First-principles data

[DFT (PBEsol)] ZrRuIn (Cmcm): electronic DOS in a window of about ±0.2 eV centered on the Fermi energy = 0.708 states/eV per atom, GH = 57.96 GPa, VRH-averaged elastic modulus E = 150.4 GPa, VRH Poisson's ratio = 0.298, longitudinal sound speed in the polycrystalline material = 4.689 km s⁻¹, vt (polycrystal) = 2.517 km s⁻¹
[MS-PBEl] Au₄Si, thin film exposing the (110) face, thickness ≈ 8 Å: work function = 4.4 eV
[DFT (PBEsol)] δ′-niobium nitride (P6₃/mmc), tungsten at the niobium position, on 1 of 18 sublattice sites: electronic DOS in a window of about ±0.4 eV centered on the Fermi energy = 0.189 states/eV per atom
[PET-OMAD-S (machine-learned potential)] ZnIn4P4S (R3m): lowest optical phonon frequency at Γ (imaginary shown as negative) = 37.65 cm^-1
[HSE06 hybrid DFT] iron dititanate (P-1), neutral oxygen vacancy (next to 1 Fe and 3 Ti), 32-atom simulation cell: average displacement of first-nearest-neighbor atoms away from the defect site = 0.053 angstrom, maximum atomic displacement in the host lattice = 0.142 angstrom
[r2SCAN meta-GGA] Hf₂TiGeO₈ (Cmmm): a = 6.542 angstrom, b-axis length = 6.634 angstrom, lattice parameter c = 6.169 angstrom
[HISS+SOC] (10-10)-oriented InBiSe₂ surface (R-3m), 6.1 Å slab: valence band maximum below the vacuum level = 5.0 eV
[DFT (PBEsol)] SrY4Se5 (C2/m): V/N = 24 Å3/atom
[HSE06 hybrid DFT] (10-10)-oriented Au₃Cu surface (R-3m), 8.2 Å slab: calculated VBM–CBM gap = 0.0 eV [expt.: bulk Au3Cu (ordered L1_2, Pm-3m): band gap 0 eV (metallic, no gap)]
[optB88-vdW] W₂CoNi₂Si₄ (Imm2): calculated VBM–CBM gap = 0.0 eV
[HSE06 hybrid DFT] La₃CoAl₃Sn₂ (P31m): electronic DOS in a window of about ±0.4 eV centered on the Fermi energy = 0.313 states/eV per atom
[HSE06 hybrid DFT] La₃Rh₉B₂Ge (P-3m1), neutral rhodium vacancy (10-fold site), 30-atom simulation cell: electronic DOS in a window of about ±0.4 eV centered on the Fermi energy = 0.372 states/eV per atom